Computed values

InGa3As4 (Amm2) | PBE+D3 | E_form -0.31 eV per atom
LiZnF3 (Pnma) | GGA-PBE | E_form -2.52 eV per atom